DFT results

- hexagonal OSeW (P-6m2): rev-vdW-DF2 lowest optical phonon at the zone centre (negative if imaginary) 16.61 cm⁻¹
- K2BiSbTe4 (C2/m): PET-OMat-S (machine-learned potential) lowest optical phonon at the zone centre (negative if imaginary) 42.56 cm⁻¹
- orthorhombic CN3Ti2V2 (Pmm2): PET-MAD-S 1.6 (machine-learned potential) lowest optical phonon at the zone centre (negative if imaginary) -119.3 cm⁻¹
- tetragonal CoH5LiSc (P4/nmm), -1.5% biaxial strain in the (001) plane: PET-OMat-S (machine-learned potential) lowest optical phonon at the zone centre (negative if imaginary) 145.8 cm⁻¹
- cubic AlCu2Ni (F-43m), at 3 GPa: rVV10 lowest optical phonon at the zone centre (negative if imaginary) 176.4 cm⁻¹
- orthorhombic dirhodium phosphide (Pnma): PET-OMat-S (machine-learned potential) lowest optical phonon at the zone centre (negative if imaginary) 35.15 cm⁻¹
- cubic BrCs2I (Fm-3m), +1.6% biaxial strain in the (001) plane: LDA lowest optical phonon at the zone centre (negative if imaginary) 56.25 cm⁻¹, mean electronic relative permittivity 3.487
- orthorhombic SeTe2Zn3 (Cmc21): SevenNet-l3i5 (machine-learned potential) lowest optical phonon at the zone centre (negative if imaginary) 35.60 cm⁻¹
- trigonal AlBi2In (P3m1): SevenNet-l3i5 (machine-learned potential) lowest optical phonon at the zone centre (negative if imaginary) 26.19 cm⁻¹
- trigonal SSeZn2 (P3m1), +2% biaxial strain in the (0001) plane: RPBE lowest optical phonon at the zone centre (negative if imaginary) 58.40 cm⁻¹
- NiTi martensite, -4.5% biaxial strain in the (010) plane: MEAM (force field) (remark: doubtful: it relaxed to a cell whose proportions differ from the given one's by over 8%) lowest optical phonon at the zone centre (negative if imaginary) 195.5 cm⁻¹
- monoclinic Mg4SSe2Te (Pm): PBEsol lowest optical phonon at the zone centre (negative if imaginary) 45.74 cm⁻¹, mean electronic relative permittivity 4.929
- orthorhombic InNa3S2 (Pmmm): MACE-MPA-0 (machine-learned potential) lowest optical phonon at the zone centre (negative if imaginary) -44.13 cm⁻¹
- trigonal Al3InN4 (P3m1), on the lattice of InGa3N4: r²SCAN lowest optical phonon at the zone centre (negative if imaginary) 102.6 cm⁻¹
- tetragonal disodium peroxide (P42/mmc): PBEsol lowest optical phonon at the zone centre (negative if imaginary) -792.1 cm⁻¹
- tetragonal lead(IV) fluoride (I4/mmm): PBE+D3(BJ) lowest optical phonon at the zone centre (negative if imaginary) 110.1 cm⁻¹, mean electronic relative permittivity 3.027, long-wavelength refractive index (mean over directions) 1.740
- MoSSe, nanosheet, on the lattice of GeSSe: CHGNet 0.3.0 (machine-learned potential) lowest optical phonon at the zone centre (negative if imaginary) 158.7 cm⁻¹
- trigonal hafnium(IV) telluride (P-3m1): optB88-vdW lowest optical phonon at the zone centre (negative if imaginary) 76.22 cm⁻¹
- cubic F6NiTi (Fm-3m), on the lattice of NiZrF6: PBE lowest optical phonon at the zone centre (negative if imaginary) 88.06 cm⁻¹
- wurtzite aluminium arsenide (P63mc), +1.5% uniaxial strain along [1-100], other dimensions held: LDA lowest optical phonon at the zone centre (negative if imaginary) 68.71 cm⁻¹, mean electronic relative permittivity 9.547, long-wavelength refractive index (mean over directions) 3.090; vs measured: unstrained AlAs (F-43m): refractive index = 3.1 (at 676.6 nm); unstrained AlAs (sphalerite, F-43m): electronic permittivity = 8.16 (extrapolated to high frequency)
- Fe6PtNi5 (P4/mmm): EAM (force field) lowest optical phonon at the zone centre (negative if imaginary) 46.38 cm⁻¹
- hexagonal CdIn2O6Si (P-6m2): MACE-MPA-0 (machine-learned potential) lowest optical phonon at the zone centre (negative if imaginary) -174.3 cm⁻¹
- cubic Se3TeZn4 (P-43m): MACE-MPA-0 (machine-learned potential) lowest optical phonon at the zone centre (negative if imaginary) 55.24 cm⁻¹
- cubic BST 50/50 (Fm-3m), -1.5% uniaxial strain along [111]: PBEsol lowest optical phonon at the zone centre (negative if imaginary) -118.6 cm⁻¹
- cubic Ag2O (Pn-3m): PBEsol lowest optical phonon at the zone centre (negative if imaginary) 37.58 cm⁻¹
- tetragonal As2LaPd2 (I4/mmm), +2% biaxial strain in the (001) plane: LDA lowest optical phonon at the zone centre (negative if imaginary) -27.06 cm⁻¹
- orthorhombic GeO6Zr2 (C222): SevenNet-0 (machine-learned potential) lowest optical phonon at the zone centre (negative if imaginary) 39.99 cm⁻¹
- Bi2InGaO6 (P-6m2): PBEsol lowest optical phonon at the zone centre (negative if imaginary) 45.88 cm⁻¹, mean electronic relative permittivity 5.978
- orthorhombic AsGa3PSb (Imm2): PBEsol lowest optical phonon at the zone centre (negative if imaginary) 56.73 cm⁻¹
- cubic ReRuV2 (Fm-3m), on the lattice of Ta2ReRu: PET-OMat-S (machine-learned potential) lowest optical phonon at the zone centre (negative if imaginary) 32.36 cm⁻¹
- BaPbSn2O6 (P4/mmm): PBE lowest optical phonon at the zone centre (negative if imaginary) -81.40 cm⁻¹
- cubic dilithium sulfide (Fm-3m): PBEsol+D3(BJ) lowest optical phonon at the zone centre (negative if imaginary) 372.0 cm⁻¹